Calculated properties

r2SCAN+rVV10 predicts that a substrate-free film of 6 cation layers cut parallel to (101̄0) from a wurtzite-type ZnO crystal (P63mc) (2×1 cell, with 1 × (3 O replaced by 2 N) on each face per 34 Å² cell) (remark: not checked against measurements) has a surface stress along the cell's 6.46 Å edge (positive if tensile) of -4.05 N/m, a surface stress perpendicular to the cell's 6.46 Å edge (positive if tensile) of -1.80 N/m and a magnitude of the shear surface stress along the cell's 6.46 Å edge of 0.00 N/m.